Simulation summary

compound, symmetry, case, theory, remark, magnetic moment [Bohr magnetons per atom]
KNiGaF6, P312, spins parallel, LDA (VWN), -, 0.22
Ti2Co4InAl, P4/mmm, -, LDA, -, 0.14
PuGa, P4/mmm, -, HSE06, not the ground state, 2.76
Ag2Cr3TaS8, R-3m, spins parallel, LDA, -, 0.62
VSn4S6Se4, P3m1, -, optB88-vdW, -, 0.07
NbMo2Se4Te2, P3m1, -, HSE06+D3(BJ), -, 0.10
Mg2CoCuO6, R3, on the lattice of Mg2IrCuO6, LDA, -, 0.22
MnAg5, Cmmm, -, PBEsol, -, 0.70
RuAlCo, Pmm2, -, PBEsol, not the ground state, 0.21
CoCu, R-3m, -, r2SCAN, -, 0.88
MgCr5O8, F-43m, -, LDA, -, 1.11
Hf3VO8, Pm, -, PBEsol, -, 0.08
RbMnCl3, P4/mbm, spins parallel, HSE06, -, 1.00
Ca2Co3Ag, R-3m, -, r2SCAN+rVV10, -, 0.64
KMnBiCl6, P312, spins ferromagnetic, BEEF-vdW, -, 0.56
Ni5B2, Cmmm, -, rVV10, -, 0.15